{"compound": "C₂H₄(ads) on clean Cu(100)", "system": "molecular adsorption, coverage 0.99 nm⁻²", "method": "RPBE", "shortest bond from adsorbate C to surface Cu [Å]": 2.32}